According to MS1, TiIr2Ga in I4/mmm has a computed band gap of 0.0 eV.